Calculated properties

[PET-MAD-S 1.6 (machine-learned potential)] VMo3Te5S3 (Pm) (remark: doubtful: it includes the strain energy of another functional's geometry): energy of formation = -0.49 eV/atom
[PET-MAD-S 1.6+D3(BJ) (machine-learned potential)] In5Ga2N7 (R3m): energy of formation = -0.25 eV/atom
[PBE+D3(BJ)] Sn2S3Se (Cm): energy of formation = -0.48 eV/atom
[PET-OMat-S (machine-learned potential)] boron subphosphide (R-3m): energy of formation = -0.27 eV/atom; vs measured: formation enthalpy -129.7 kJ/mol (298 K, from white phosphorus; uncertainty up to 25 kcal/mol; assumed Debye temperature used, vapour equilibrium)